DFT results

With PET-OMat-S (machine-learned potential), we obtain for intermetallic CoPt7 (space group Fm-3m) an aggregate compressional wave velocity V_P of 3.967 km s⁻¹, a shear sound speed (polycrystalline) of 1.798 km s⁻¹ and a Debye temperature Θ_D from the average sound velocity of 243.9 K. Calculations on GaAl3SbAs3 (space group Pmm2) with DFT-HSE06 yield an aggregate compressional wave velocity V_P of 5.428 km s⁻¹, a shear sound speed (polycrystalline) of 3.137 km s⁻¹ and a Debye temperature Θ_D from the average sound velocity of 357.6 K. Calculations on intermetallic TaVIr10 (space group C2/m) with DFT-PBEsol (remark: doubtful: it relaxed to a cell whose proportions differ from the given one's by over 8%) yield an aggregate compressional wave velocity V_P of 5.595 km s⁻¹, a shear sound speed (polycrystalline) of 3.263 km s⁻¹ and a Debye temperature Θ_D from the average sound velocity of 445.5 K. Calculations on TaRuPt4 (space group F-43m) with MACE-MPA-0 (machine-learned potential) yield an aggregate compressional wave velocity V_P of 4.572 km s⁻¹, a shear sound speed (polycrystalline) of 2.275 km s⁻¹ and a Debye temperature Θ_D from the average sound velocity of 300.0 K.